DFT results

[PBEsol on HSE06 geometries] monoclinic hafnium oxide, Pd atom occupying a Hf lattice site, charge +2, spin 1, about C1 symmetry, nucleus: O with 1 Pd at 2.10 Å and 3 Hf at 2.20 to 2.46 Å, 3.14 Å from the atom with the most spin: isotropic ¹⁷O hyperfine coupling a = -4.23 MHz, axial ¹⁷O hyperfine coupling b (A∥ = a + 2b) = -4.58 MHz, quadrupole coupling eQVzz/h of ¹⁷O = -5.12 MHz, net spin on the atom (in its Voronoi cell) = 0.060 electrons
[HSE06] α-alumina, Au atom occupying an Al lattice site, charge +1, spin 1/2, about C1 symmetry, nucleus: O with 3 Al at 1.91 to 2.08 Å and 1 Au at 2.01 Å, 2.01 Å from the atom with the most spin: isotropic ¹⁷O hyperfine coupling a = -15.7 MHz, axial ¹⁷O hyperfine coupling b (A∥ = a + 2b) = -6.96 MHz, quadrupole coupling eQVzz/h of ¹⁷O = -6.92 MHz, field-gradient asymmetry η = 0.51, net spin on the atom (in its Voronoi cell) = 0.035 electrons, net s spin on the atom (in its PAW sphere) = 0.002 electrons
[r2SCAN on HSE06 geometries] HfZrO4 (Pc), Al on Hf's site next to Sc on Hf's site, polar orthorhombic phase, Hf and Zr in alternate (001) planes, charge -1, spin 1/2, about C1 symmetry, nucleus: O with 1 Al at 1.99 Å, 1 Hf at 2.05 Å and 1 Zr at 2.19 Å, 2.33 Å from the atom with the most spin (remark: this charge is never the stable one; in a test radical the isotropic part was over 25% off the all-electron value): isotropic ¹⁷O hyperfine coupling a = -51.7 MHz, axial ¹⁷O hyperfine coupling b (A∥ = a + 2b) = -35.0 MHz
[r2SCAN on HSE06 geometries] baddeleyite (zirconia), N atom occupying an O lattice site adjacent to a Ti atom occupying a Zr lattice site, charge 0, spin 1/2, on the O site with 3 Zr at a mean 2.09 Å, about C1 symmetry, nucleus: O with 3 Zr at 2.14 to 2.23 Å and 1 Ti at 2.35 Å, 2.91 Å from the atom with the most spin (remark: this charge is never the stable one; in a test radical the isotropic part was over 25% off the all-electron value): isotropic ¹⁷O hyperfine coupling a = -9.06 MHz, axial ¹⁷O hyperfine coupling b (A∥ = a + 2b) = -3.33 MHz
[DD-PBE0 on HSE06 geometries] β-gallium oxide (C2/m, No. 12), Ir atom occupying a Ga lattice site, charge +1, spin 1/2, on the Ga site with 6 O at a mean 2.00 Å, about Cs symmetry, nucleus: O with 3 Ga at 1.91 to 2.14 Å and 1 Ir at 1.99 Å, 1.99 Å from the atom with the most spin: isotropic ¹⁷O hyperfine coupling a = -1.03 MHz, axial ¹⁷O hyperfine coupling b (A∥ = a + 2b) = -5.84 MHz, quadrupole coupling eQVzz/h of ¹⁷O = 3.54 MHz, net spin on the atom (in its Voronoi cell) = 0.032 electrons
[HSE06] C-type yttrium oxide, Ca atom occupying an Y lattice site, charge 0, spin 1/2, on the Y site with 6 O at a mean 2.28 Å, about C1 symmetry, nucleus: O with 4 Y at 2.27 to 2.35 Å, 2.82 Å from the atom with the most spin (remark: a lower, rearranged state exists): isotropic ¹⁷O hyperfine coupling a = -9.06 MHz, axial ¹⁷O hyperfine coupling b (A∥ = a + 2b) = -12.5 MHz, quadrupole coupling eQVzz/h of ¹⁷O = -1.76 MHz, field-gradient asymmetry η = 0.21, net spin on the atom (in its Voronoi cell) = 0.073 electrons, net s spin on the atom (in its PAW sphere) = 0.002 electrons